ωB97M-V//ωB97X-D3(BJ) gives gaseous CF3CF2CHF2 (name: 1,1,1,2,2,3,3-heptafluoropropane) (remark: the ion is at best metastable) a C 2p AO contribution to the excess-electron MO (highly stretched anion) of 50 %, a F 2p AO contribution to the excess-electron MO (highly stretched anion) of 39 %, a share of the extra electron's orbital in the much stretched anion that lies outside the free atoms' occupied shells of 5 % and a root-mean-square radius of the extra electron's orbital in the much stretched anion of 1.5 Å.
ωB97M-V//ωB97X-D3(BJ) gives gaseous C3F8 (name: octafluoropropane) (remark: the ion is at best metastable) a C 2p AO contribution to the excess-electron MO (highly stretched anion) of 48 %, a F 2p AO contribution to the excess-electron MO (highly stretched anion) of 40 %, a share of the extra electron's orbital in the much stretched anion that lies outside the free atoms' occupied shells of 6 % and a root-mean-square radius of the extra electron's orbital in the much stretched anion of 1.5 Å.
ωB97M-V//ωB97X-D3(BJ) predicts that gaseous C2F5CH=CH2 (name: 3,3,4,4,4-pentafluoro-1-butene) (remark: the ion is at best metastable) has a C 2p AO contribution to the excess-electron MO (highly stretched anion) of 72 %, a F 2p AO contribution to the excess-electron MO (highly stretched anion) of 22 % and a root-mean-square radius of the extra electron's orbital in the much stretched anion of 1.9 Å.